Computed values

formula, symmetry, functional, calculated VBM–CBM gap [eV]
RbAl2SbTe2, P-4m2, HSE06+D3, 1.80